Compound, Case, Method, Remark, Result
bare Ru(0001), "reaction Hf(NMe2)4 → Hf(NMe2)3* + NMe2* (Hf(NMe2)4 = tetrakis(dimethylamido)hafnium) at a full inhibitor layer of butanoic acid (bound by nPrCOOH → C4H7O2* + ½ H2; 6.3 per nm²), less one molecule per cell,, 1.57 nm² cell", r²SCAN+rVV10, "not checked against measurements; from a constrained structure, not a true saddle", "TS energy relative to separated reactants 3.89 eV; activation barrier from the adsorbed state 4.50 eV; ETS(inhibited) − ETS(uninhibited), each at its best site 7.09 eV"
clean (110) surface of molybdenum, "Cl atom (bonded to 3 Mo of the surface; one of 2 alike) of reacted Cl2 (split into 2 × Cl (on Mo)), surface coverage 0.89 nm⁻²", PBEsol ΔSCF on r²SCAN+rVV10 geometries, other products may be lower, Cl 2p3/2 core-level binding energy relative to EF (calibrated against one experimental peak) 199.49 eV